compound, space group, theory, result
Mg6RhPt2, P-3m1, r2SCAN meta-GGA, mean Bader charge on magnesium atoms 1.52 e; mean Bader charge on rhodium atoms -1.85 e; mean Bader charge on platinum atoms -3.64 e
triclinic AuTeCl7, No. 2, r2SCAN+rVV10, electron effective mass mn* (density of states) 4.0 m_e; effective conduction band density of states (300 K) 2e+20 cm⁻³; energy separation to the next conduction band 0.07 eV; mh* 2.8 m_e; hole DOS mass mdh 4.2 m_e; effective density of states for holes at T = 300 K 2.2e+20 cm⁻³
monoclinic Na2CrBr4, No. 12, r2SCAN+U+rVV10, average electron effective mass 3.40 m_e
orthorhombic BaSi6, No. 63, r2SCAN meta-GGA, calculated bandgap energy 0.00 eV